Computed values

[vdW-DF2] trigonal RbPtO6I in P312, No. 149 (remark: doubtful): electron effective mass m* = 1.80 m₀
[TASK] monoclinic IrPS3Se in C2/m, No. 12: electron effective mass m* = 0.89 m₀
[r²SCAN] Cs2CdNiF6 in Fm-3m (remark: not the ground state): electron effective mass m* = 1.37 m₀
[vdW-DF-cx] monoclinic Zn3STeSe in Cc, No. 9: electron effective mass m* = 0.11 m₀
[r2SCAN+D3(BJ)] monoclinic In8Te2Se3S3 in Cm, No. 8, sheet, 2 layers: electron effective mass m* = 0.20 m₀
[PBEsol] tetragonal Mg5STe4 in I-4m2, No. 119: electron effective mass m* = 0.20 m₀
[HISS] monoclinic InAlSe2 in Cc, No. 9: electron effective mass m* = 0.25 m₀
[r²SCAN] orthorhombic Cs2As2P in Fmmm, No. 69: electron effective mass m* = 0.58 m₀
[r²SCAN] orthorhombic Y2Ga4ScAlN8 in Amm2, No. 38: electron effective mass m* = 0.24 m₀
[r²SCAN] BeZnSnGeP4 in I-4 (remark: doubtful): electron effective mass m* = 0.26 m₀
[LAK] MgTe in Cmc21: electron effective mass m* = 0.20 m₀
[r2SCAN+SOC] tetragonal BaZnSe2 in P42/m, No. 84: electron effective mass m* = 0.33 m₀
[HSE12s] monoclinic Mo2S3Te in C2/m, No. 12, sheet, 1 layer: electron effective mass m* = 0.53 m₀
[HSEsol+SOC] InGa2Te3 in Cm: electron effective mass m* = 0.19 m₀
[HSEsol] ScOBr in Pmmn, sheet, 1 layer: electron effective mass m* = 1.03 m₀
[rMS-RPBEl] monoclinic In2SnBr2I2 in C2/m, No. 12: electron effective mass m* = 0.55 m₀
[optB88-vdW] orthorhombic LuScCu2O2SeS in Imm2, No. 44: electron effective mass m* = 1.59 m₀
[r2SCAN+rVV10] ScSbSe2S in Pm: electron effective mass m* = 0.68 m₀
[PBEsol] Li3NbO4 in Pmn21: electron effective mass m* = 3.50 m₀
[r²SCAN] Cs2I3Br in Cm (remark: doubtful): electron effective mass m* = 0.95 m₀
[LDA] orthorhombic CaMnOS in Cmc21, No. 36 (remark: not the ground state; doubtful): electron effective mass m* = 1.79 m₀
[LDA] tetragonal InAl2P2Sb in I-4m2, No. 119: electron effective mass m* = 0.15 m₀
[MS1] GeBiSbTe4 in Pm (remark: doubtful: the gap is so narrow that the bands may be inverted): electron effective mass m* = 0.16 m₀
[PBEsol] Ba2In2O5 in C2/m: electron effective mass m* = 0.29 m₀